Crystal	Space group	Theory	Remark	Formation energy [eV per atom]
Hf<sub>3</sub>Zr<sub>2</sub>Mn	No. 65	rev-vdW-DF2	doubtful: it includes the strain energy of another functional's geometry	-0.1